First-principles data

Crystal & Space group & Case & Theory & Remark & Surface energy [J/m2] \\
\hline
Cs12RhIr3F28 & Immm & (11-1) surface & r²SCAN & perhaps lowered by a distortion & 0.2 \\
trigonal HfZr2N3 (hafnium zirconium nitride) & P-3m1 & (10-12) surface plane & r2SCAN+rVV10 & - & 1.9 \\
MnP-type GePd(111) surface & Pnma & - & r²SCAN & - & 1.1 \\
trigonal NiZnSb2 (nickel zinc antimonide) & P-3m1 & (10-10) surface plane, non-spin-polarized & r²SCAN & - & 0.6 \\
orthorhombic F7NbOSe(011) surface & Pnma & - & r2SCAN+rVV10 & - & 0.2 \\
orthorhombic GeSi2V5(151) surface & Fmmm & - & r²SCAN & - & 2.4 \\
orthorhombic Fe2Ni5Ga intermetallic & Fmmm & (012) surface plane & r²SCAN & - & 2.0 \\
tetragonal Fe3Co4Ga intermetallic & P4/mmm & (001) surface plane & r²SCAN & - & 2.5 \\
ZnAl2S4 & Fd-3m & (310) surface & r²SCAN & - & 0.7 \\
rhombohedral Fe6Co intermetallic & R-3m & (02-27) surface plane & r²SCAN & - & 2.6 \\
orthorhombic KPtSb2 (potassium platinum antimonide) & Cmcm & (010) surface plane & r2SCAN+rVV10 & - & 0.6 \\
tetragonal AgMg2GaS4 (silver magnesium gallium sulfide) & I-42m & (110) surface plane & r²SCAN & - & 0.6 \\
tetragonal Zr2CoCuSn2 intermetallic & I-42d & (110) surface plane, non-spin-polarized & r²SCAN & - & 1.9 \\
RbNdS2 & R-3m & (10-14) surface & r²SCAN & - & 0.4 \\
cubic NdMn3V4O12 (neodymium manganese vanadium oxide) & Im-3 & (211) surface plane & r²SCAN & - & 1.4 \\
Cd2TeS & Pna21 & (210) surface & r2SCAN+rVV10 & - & 0.4 \\